[DFT-r2SCAN] rhombohedral Mg2SiGeSe6 (R3): density = 4.726 g cm⁻³, mean nearest-neighbour distance = 2.516 Å, a-axis length = 6.485 Å, c = 18.04 Å, Ge–neighbour distance averaged over the 6 closest atoms = 2.564 Å, Si–neighbour distance averaged over the 6 closest atoms = 2.474 Å
[DFT-PBEsol] trigonal Ta2Ti2CN (P3m1): ρ0λ along c = 11.93 10⁻¹⁶ Ω m²